{"formula": "Co2Ni3PtSi6", "sg": "Pm", "xc": "PET-OMat-S (machine-learned potential)", "G_Hill [GPa]": 68.52, "aggregate Young's modulus Y (VRH) [GPa]": 182.8, "highest Γ-point phonon frequency of the simulation cell [cm-1]": 445.9, "CoNi₂Si₃–CoPt₂Si₃ mixing energy (P21/m endmembers as reference) [meV per atom]": 11.03, "Poisson's ratio from the Hill-averaged bulk and shear moduli": 0.334, "longitudinal wave speed cL in a polycrystal [km s⁻¹]": 6.033}
{"formula": "Cd4HgS3Se2", "sg": "Imm2", "xc": "PET-MAD-S 1.6 (machine-learned potential)", "G_Hill [GPa]": 14.50, "aggregate Young's modulus Y (VRH) [GPa]": 39.92, "Poisson's ratio from the Hill-averaged bulk and shear moduli": 0.376, "longitudinal wave speed cL in a polycrystal [km s⁻¹]": 3.617, "speed of sound (shear waves, polycrystal) [km s⁻¹]": 1.611, "Debye temperature from elastic constants [K]": 180.7}
{"formula": "Ga₇P₃As₂Sb₂", "sg": "Cm", "xc": "DFT (PBEsol)", "G_Hill [GPa]": 42.33, "aggregate Young's modulus Y (VRH) [GPa]": 105.3, "Poisson's ratio from the Hill-averaged bulk and shear moduli": 0.244, "hardness (Vickers, empirical estimate) [GPa]": 6.392}
{"formula": "CdHg2STe2", "sg": "Cmc21", "xc": "DFT (PBEsol)", "G_Hill [GPa]": 14.24, "aggregate Young's modulus Y (VRH) [GPa]": 38.78, "Poisson's ratio from the Hill-averaged bulk and shear moduli": 0.361, "longitudinal wave speed cL in a polycrystal [km s⁻¹]": 3.028, "speed of sound (shear waves, polycrystal) [km s⁻¹]": 1.410, "Debye temperature from elastic constants [K]": 150.6}
{"formula": "ordered CsCaAs₀.₂₅P₀.₂₅Sb₀.₅", "sg": "I4mm", "xc": "DFT (r2SCAN)", "G_Hill [GPa]": 10.40, "aggregate Young's modulus Y (VRH) [GPa]": 26.55, "Cs₂Ca₂AsSb–Cs₂Ca₂PSb mixing energy (P4mm endmembers as reference) [meV per atom]": -0.184, "Poisson's ratio from the Hill-averaged bulk and shear moduli": 0.276, "longitudinal wave speed cL in a polycrystal [km s⁻¹]": 3.052, "speed of sound (shear waves, polycrystal) [km s⁻¹]": 1.698}
{"formula": "In₂CoY₂", "sg": "C2/m", "xc": "PET-OMat-S (machine-learned potential)", "G_Hill [GPa]": 23.82, "aggregate Young's modulus Y (VRH) [GPa]": 62.94, "highest Γ-point phonon frequency of the simulation cell [cm-1]": 180.6, "Poisson's ratio from the Hill-averaged bulk and shear moduli": 0.321, "longitudinal wave speed cL in a polycrystal [km s⁻¹]": 3.726, "speed of sound (shear waves, polycrystal) [km s⁻¹]": 1.912}
{"formula": "Lu₂SiGeO₇", "sg": "Cm", "xc": "SevenNet-0 (machine-learned potential)", "G_Hill [GPa]": 56.93, "aggregate Young's modulus Y (VRH) [GPa]": 150.6, "highest Γ-point phonon frequency of the simulation cell [cm-1]": 1012, "Lu₂Si₂O₇–Lu₂Ge₂O₇ mixing energy (C2/m endmembers as reference) [meV per atom]": 6.186, "Poisson's ratio from the Hill-averaged bulk and shear moduli": 0.323, "longitudinal wave speed cL in a polycrystal [km s⁻¹]": 5.828}
{"formula": "SnAg₁₂Sb₃", "sg": "Fmm2", "xc": "PET-OMat-S (machine-learned potential)", "G_Hill [GPa]": 15.51, "aggregate Young's modulus Y (VRH) [GPa]": 43.55, "highest Γ-point phonon frequency of the simulation cell [cm-1]": 134.0, "Ag₃Sn–Ag₃Sb mixing energy (Pmmn endmembers as reference) [meV per atom]": -2.720, "Poisson's ratio from the Hill-averaged bulk and shear moduli": 0.404, "longitudinal wave speed cL in a polycrystal [km s⁻¹]": 3.202}
{"formula": "Al₃V₂", "sg": "C2/m", "xc": "PET-OMAD-S (machine-learned potential)", "G_Hill [GPa]": 78.42, "aggregate Young's modulus Y (VRH) [GPa]": 195.3, "Poisson's ratio from the Hill-averaged bulk and shear moduli": 0.245}
{"formula": "Sr4RhAg", "sg": "C2/c", "xc": "PET-OMAD-S (machine-learned potential)", "G_Hill [GPa]": 10.30, "aggregate Young's modulus Y (VRH) [GPa]": 26.81, "Poisson's ratio from the Hill-averaged bulk and shear moduli": 0.302, "longitudinal wave speed cL in a polycrystal [km s⁻¹]": 2.810, "speed of sound (shear waves, polycrystal) [km s⁻¹]": 1.497, "Debye temperature from elastic constants [K]": 154.0}
{"formula": "Co₅Ta₄", "sg": "I4/mmm", "xc": "SevenNet-0 (machine-learned potential)", "G_Hill [GPa]": 56.07, "aggregate Young's modulus Y (VRH) [GPa]": 155.8, "elastic tensor component C11 [GPa]": 322.8, "elastic tensor component C12 [GPa]": 175.5, "elastic tensor component C13 [GPa]": 209.7, "elastic tensor component C33 [GPa]": 271.1}
{"formula": "ordered Hf₀.₇₅Zr₀.₂₅PtPd₂", "sg": "I4/mmm", "xc": "PET-OMAD-S (machine-learned potential)", "G_Hill [GPa]": 96.50, "aggregate Young's modulus Y (VRH) [GPa]": 248.6, "highest Γ-point phonon frequency of the simulation cell [cm-1]": 192.9, "HfPtPd₂–ZrPtPd₂ mixing energy (P4/mmm endmembers as reference) [meV per atom]": -0.426, "Poisson's ratio from the Hill-averaged bulk and shear moduli": 0.288, "longitudinal wave speed cL in a polycrystal [km s⁻¹]": 4.645}
{"formula": "SrYLuF8", "sg": "C2", "xc": "PET-MAD-S 1.6 (machine-learned potential)", "G_Hill [GPa]": 33.85, "aggregate Young's modulus Y (VRH) [GPa]": 90.47, "highest Γ-point phonon frequency of the simulation cell [cm-1]": 457.2, "SrY₂F₈–SrLu₂F₈ mixing energy (C2/m endmembers as reference) [meV per atom]": 1.336, "Poisson's ratio from the Hill-averaged bulk and shear moduli": 0.337, "longitudinal wave speed cL in a polycrystal [km s⁻¹]": 4.833}
{"formula": "ordered In₀.₆₂₅Ga₀.₃₇₅Se₀.₆₂₅S₀.₃₇₅", "sg": "P3m1", "xc": "rVV10", "G_Hill [GPa]": 14.68, "aggregate Young's modulus Y (VRH) [GPa]": 37.79, "elastic tensor component C11 [GPa]": 68.42, "elastic tensor component C12 [GPa]": 21.22, "elastic tensor component C13 [GPa]": 14.11}
{"formula": "TiHfN₂Se", "sg": "C2/m", "xc": "PET-OMat-S (machine-learned potential)", "G_Hill [GPa]": 69.93, "aggregate Young's modulus Y (VRH) [GPa]": 179.5, "highest Γ-point phonon frequency of the simulation cell [cm-1]": 654.2, "Ti₂N₂Se–Hf₂N₂Se mixing energy (P3̄m1 endmembers as reference) [meV per atom]": 14.41, "Poisson's ratio from the Hill-averaged bulk and shear moduli": 0.284, "longitudinal wave speed cL in a polycrystal [km s⁻¹]": 5.444}
{"formula": "ordered La₄AlSbSe₀.₅S₁.₅", "sg": "C2/m", "xc": "MACE-MPA-0 (machine-learned potential)", "G_Hill [GPa]": 24.62, "aggregate Young's modulus Y (VRH) [GPa]": 64.36, "La₄AlSbSe₂–La₄AlSbS₂ mixing energy (P2/m endmembers as reference) [meV per atom]": 2.379, "Poisson's ratio from the Hill-averaged bulk and shear moduli": 0.307, "longitudinal wave speed cL in a polycrystal [km s⁻¹]": 4.018, "speed of sound (shear waves, polycrystal) [km s⁻¹]": 2.120}
{"formula": "W₃Te₄", "sg": "R3̄", "xc": "DFT (PBEsol)", "G_Hill [GPa]": 19.03, "aggregate Young's modulus Y (VRH) [GPa]": 49.90, "elastic tensor component C11 [GPa]": 74.33, "elastic tensor component C12 [GPa]": 26.89, "elastic tensor component C13 [GPa]": 32.86, "elastic tensor component C33 [GPa]": 62.28}
{"formula": "Ge₂Si₇C", "sg": "Imm2", "xc": "GAM", "G_Hill [GPa]": 72.32, "aggregate Young's modulus Y (VRH) [GPa]": 173.0, "Poisson's ratio from the Hill-averaged bulk and shear moduli": 0.196, "hardness (Vickers, empirical estimate) [GPa]": 10.92}
{"formula": "Nb₃Ta₂Ge", "sg": "Cmmm", "xc": "PET-OMat-S (machine-learned potential)", "G_Hill [GPa]": 49.06, "aggregate Young's modulus Y (VRH) [GPa]": 134.3, "highest Γ-point phonon frequency of the simulation cell [cm-1]": 222.7, "Nb₅Ge–Ta₅Ge mixing energy (Cmmm endmembers as reference) [meV per atom]": 0.661, "Poisson's ratio from the Hill-averaged bulk and shear moduli": 0.369, "longitudinal wave speed cL in a polycrystal [km s⁻¹]": 4.617}
{"formula": "Ni₅CoMnFe₅", "sg": "Cm", "xc": "PET-OMat-S (machine-learned potential)", "G_Hill [GPa]": 75.59, "aggregate Young's modulus Y (VRH) [GPa]": 187.5, "highest Γ-point phonon frequency of the simulation cell [cm-1]": 285.3, "Fe₅Co₂Ni₅–Fe₅Mn₂Ni₅ mixing energy (C2/m endmembers as reference) [meV per atom]": 9.775, "Poisson's ratio from the Hill-averaged bulk and shear moduli": 0.240, "longitudinal wave speed cL in a polycrystal [km s⁻¹]": 5.117}
{"formula": "Sc4PtNi3", "sg": "R-3m", "xc": "MACE-MPA-0 (machine-learned potential)", "G_Hill [GPa]": 45.66, "aggregate Young's modulus Y (VRH) [GPa]": 121.0, "elastic tensor component C11 [GPa]": 173.3, "elastic tensor component C12 [GPa]": 84.78, "elastic tensor component C13 [GPa]": 86.06, "elastic tensor component C33 [GPa]": 175.5}
{"formula": "SnAgYTe₃", "sg": "P2₁/m", "xc": "PET-OMAD-S (machine-learned potential)", "G_Hill [GPa]": 18.71, "aggregate Young's modulus Y (VRH) [GPa]": 48.69, "Poisson's ratio from the Hill-averaged bulk and shear moduli": 0.301, "longitudinal wave speed cL in a polycrystal [km s⁻¹]": 3.151, "speed of sound (shear waves, polycrystal) [km s⁻¹]": 1.681, "Debye temperature from elastic constants [K]": 181.6}
{"formula": "Zn₂Pd₈Pt", "sg": "C2/m", "xc": "SevenNet-0 (machine-learned potential)", "G_Hill [GPa]": 33.85, "aggregate Young's modulus Y (VRH) [GPa]": 95.00, "Poisson's ratio from the Hill-averaged bulk and shear moduli": 0.403, "longitudinal wave speed cL in a polycrystal [km s⁻¹]": 4.225, "speed of sound (shear waves, polycrystal) [km s⁻¹]": 1.701, "Debye temperature from elastic constants [K]": 231.6}
{"formula": "Sr₄PSbI₂", "sg": "P2/m", "xc": "PET-MAD-S 1.6 (machine-learned potential)", "G_Hill [GPa]": 16.68, "aggregate Young's modulus Y (VRH) [GPa]": 41.44, "Poisson's ratio from the Hill-averaged bulk and shear moduli": 0.242, "longitudinal wave speed cL in a polycrystal [km s⁻¹]": 3.413, "speed of sound (shear waves, polycrystal) [km s⁻¹]": 1.990, "Debye temperature from elastic constants [K]": 196.7}